Simulation summary

crystal  symmetry  functional  result
monoclinic RhInLi₂O₄  P2/m  r2SCAN  mean Bader charge (Li) 0.91 e; mean Bader charge (In) 1.89 e; mean Bader charge (Rh) 1.26 e; mean Bader charge (O) -1.24 e
orthorhombic MgCu₂O₄  Pbcm  r2SCAN  distance to the next valence band 0.00 eV
CsCuZrTe2S  Cmcm  r2SCAN+rVV10  volume 28.5 Å³/atom
RbNaSb2O4  C2  r2SCAN shifted to the HSE06 gap  refractive index at long wavelengths 1.85; electronic permittivity 3.42; refractive index at 589 nm 1.91; birefringence at long wavelengths 0.143; birefringence at 589 nm 0.156; Abbe number 18